Simulation summary

At the PET-OMat-S (machine-learned potential) level, the Ta₃Ge₅Si (001) surface in C2, monoclinic (13.4 Å film) shows a specific surface energy of 1.41 J m⁻².
At the PET-OMAD-S (machine-learned potential) level, the TiZr₂HfN₂ (010) surface in Amm2, orthorhombic (7.6 Å film) shows a specific surface energy of 2.17 J m⁻².
At the PBE+D4 level, the (110) surface of AlSb in F-43m (13.1 Å film) (remark: doubtful: it includes the strain energy of another functional's geometry) shows a specific surface energy of 0.76 J m⁻².
According to DFT-LDA, the VAlC₂ (112̄0) surface in R3m, rhombohedral (6.5 Å film) (remark: doubtful: it includes the strain energy of another functional's geometry) has a specific surface energy of 2.29 J m⁻².
According to DFT (PBEsol), the VTaO₅ (010) surface in P2₁/m, monoclinic (3.7 Å film) has a specific surface energy of 0.53 J m⁻².
According to MACE-MPA-0 (machine-learned potential), the AuCoAs₂S₂ (100) surface in P2₁, monoclinic (5.9 Å film) has a specific surface energy of 0.56 J m⁻².
According to DFT (PBEsol), the epsilon-CoSi (001) surface (6.6 Å film) has a specific surface energy of 2.25 J m⁻².
According to MACE-MPA-0+D3(BJ) (machine-learned potential), the GaInN₂ (010) surface in Pmc2₁, orthorhombic (11.7 Å film) has a specific surface energy of 1.67 J m⁻².
At the DFT (PBE) level, the MoW₂Si₆ (001) surface in C222, orthorhombic (6.6 Å film) (remark: doubtful: it includes the strain energy of another functional's geometry) shows a specific surface energy of 2.10 J m⁻².
At the DFT (PBEsol) level, the GaAlN₂ (100) surface in P4̄m2, tetragonal (11.0 Å film) shows a specific surface energy of 2.18 J m⁻².
At the DFT (PBE) level, the ZnMgF₄ (100) surface in Cmmm, orthorhombic (6.7 Å film) shows a specific surface energy of 0.41 J m⁻².
At the DFT (PBE) level, the (100) surface of PbSnSe2 in P4/nmm (8.7 Å film) shows a specific surface energy of 0.20 J m⁻².
According to DFT (PBE), the CuPt-ordered GaInSb₂ (112̄0) surface (6.6 Å film) (remark: doubtful: it includes the strain energy of another functional's geometry) has a specific surface energy of 0.37 J m⁻².
At the r2SCAN meta-GGA level, the Al₂Co (112̄0) surface in P3̄m1, trigonal (6.9 Å film) (remark: doubtful: it includes the strain energy of another functional's geometry) shows a specific surface energy of 1.62 J m⁻².
According to DFT (PBE), the NbTaSb₂ (010) surface in Imm2, orthorhombic (5.6 Å film) has a specific surface energy of 1.54 J m⁻².
At the DFT (PBEsol) level, the (010) surface of PtPdGeSi in Pmc21 (12.2 Å film) (remark: doubtful: the cell's symmetry or starting geometry may have kept it from a lower structure) shows a specific surface energy of 1.75 J m⁻².